formula; space group; theory; result
tetragonal Ti2WCo; P4/mmm, tetragonal; PBEsol; "density of states within about 0.4 eV of the Fermi level 0.892 states/eV per atom; largest spin moment on one atom 0.000 μB"
VRuCoGa; F-43m; r2SCAN; "density of states within about 0.4 eV of the Fermi level 0.551 states/eV per atom; spin polarisation near the Fermi level 80.36 %; largest spin moment on one atom 1.151 μB"